DFT results

Within r2SCAN ΔSCF on r2SCAN+rVV10 geometries, a surface N atom (bonded to 3 Ti, and to Si of the adsorbate; 0.1 Å above the adsorbate-free surface's top heavy atom) beside the adsorbed product of the step N-H* + SiH(NMe2)3 → N-SiH(NMe2)2* + HNMe2 on NH-terminated TiN(111) (1 ML of NH on the sites of the next N layer) (surface coverage 1.08 nm⁻²) (remark: its lab check passed, but had no case like this; an idealized termination; the product may have lower forms) is found to have a core-level N 1s binding energy (from the Fermi level, calibrated to one measured line) of 396.44 eV, a core-level N 1s binding-energy shift (relative to the substrate's own line) of -0.78 eV, an initial-state part of the N 1s shift (relative to the substrate's own line) of -1.15 eV and a final-state (screening) part of the N 1s shift (relative to the substrate's own line) of 0.37 eV. An ordered monolayer of the thiol C11H24OS (R-SH → RS* + H*, R = 11-hydroxyundecyl, H* on a surface anion) on bare rutile SnO2(110) was studied in r2SCAN+rVV10 on rev-vdW-DF2 geometries (remark: this kind of calculation missed its lab check; sensitive to the slab's thickness), where its packing density with the lowest energy per molecule (out of 2.33, 3.11 and 4.66) equals 2.33 molecules/nm².